Crystal	Symmetry	System	Method	Remark	Result
intermetallic Ca3Ag2Ga	P4/mmm	-2% biaxial strain in the (100) plane	PBEsol	doubtful	energy relative to the unstrained cell 5.111 meV/atom
lanthanum palladium germanide La3Pd2Ge4	C2/m	-1% uniaxial strain along [010]	MACE-MPA-0 (machine-learned potential)	-	energy relative to the unstrained cell 0.615 meV/atom; uniaxial stress, positive in tension -0.819 GPa
SrBiO3	P21/c	+3% biaxial strain in the (010) plane	PET-OMAD-S (machine-learned potential)	-	energy relative to the unstrained cell 14.60 meV/atom; mean in-plane stress, positive in tension 4.851 GPa
NaZn4As3	R-3m	-1.6% uniaxial strain along [11-20]	r²SCAN	-	energy relative to the unstrained cell 1.904 meV/atom; uniaxial stress, positive in tension -1.816 GPa
Cr5Ge3C	P63/mcm	-3.6% uniaxial strain along [0001], other dimensions held	PET-OMat-S (machine-learned potential)	-	energy relative to the unstrained cell 14.52 meV/atom; uniaxial stress, positive in tension -11.23 GPa
titanium niobium nitride TiNbN2	P4/mmm	-1.6% biaxial strain in the (001) plane	r²SCAN	doubtful	energy relative to the unstrained cell 11.87 meV/atom
Ta5Mn3	P4/mmm	+1.5% uniaxial strain along [001]	MACE-MPA-0 (machine-learned potential)	-	energy relative to the unstrained cell 2.945 meV/atom; uniaxial stress, positive in tension 4.009 GPa
magnesium vanadium oxide Mg2VO3	Immm	-2% uniaxial strain along [010]	PET-OMat-S+D3(BJ) (machine-learned potential)	-	energy relative to the unstrained cell 4.051 meV/atom; uniaxial stress, positive in tension -7.017 GPa
Ba6SnO8	Fm-3m	+1.5% biaxial strain in the (001) plane	HSE06	doubtful: two programs disagree under PBEsol	energy relative to the unstrained cell 3.622 meV/atom
tetraindium tritelluride (In4Te3)	Pnnm	-4.5% biaxial strain in the (100) plane	PET-OMat-S+D3(BJ) (machine-learned potential)	-	energy relative to the unstrained cell 26.57 meV/atom; mean in-plane stress, positive in tension -2.951 GPa
intermetallic AuIn2	Fm-3m	+5.4% shear strain between [001] and [110]	HISS	doubtful	energy relative to the unstrained cell 5.144 meV/atom
Cu2In2Te3S	C2	+2.4% uniaxial strain along [001]	r²SCAN	-	energy relative to the unstrained cell 1.950 meV/atom; uniaxial stress, positive in tension 0.999 GPa
In6N2P3Sb	Pm	+1% biaxial strain in the (010) plane, other dimensions held	PET-OMat-S (machine-learned potential)	-	energy relative to the unstrained cell 2.234 meV/atom; mean in-plane stress, positive in tension 1.466 GPa
bismuth tungstate (Bi2WO6)	Aea2	-1.5% biaxial strain in the (001) plane	PET-OMat-S (machine-learned potential)	-	energy relative to the unstrained cell 3.983 meV/atom; mean in-plane stress, positive in tension -2.962 GPa
Cu2ZnGeS4	Ama2	-1% biaxial strain in the (001) plane	PET-MAD-S 1.6 (machine-learned potential)	-	energy relative to the unstrained cell 1.034 meV/atom; mean in-plane stress, positive in tension -0.889 GPa
FeSn2	I4/mcm	-0.8% biaxial strain in the (001) plane	PBEsol	-	energy relative to the unstrained cell 1.685 meV/atom; mean in-plane stress, positive in tension -1.819 GPa